| Crystal | System | Method | Remark | Electron-impact ionisation rate coefficient for Maxwellian electrons at kT = 2 eV [m³/s] | Electron-impact ionisation rate coefficient for Maxwellian electrons at kT = 3 eV [m³/s] | Electron-impact ionisation rate coefficient for Maxwellian electrons at kT = 5 eV [m³/s] | Electron-impact ionisation rate coefficient for Maxwellian electrons at kT = 10 eV [m³/s] |
|---|---|---|---|---|---|---|---|
| gaseous ZnEt(NHMe) | name: ethyl(methylamido)zinc | binary-encounter-Bethe (BEB) theory on Hartree-Fock orbitals with an ωB97M-V threshold | not checked against measurements | 5.4e-16 | 3.5e-15 | 2e-14 | 9.7e-14 |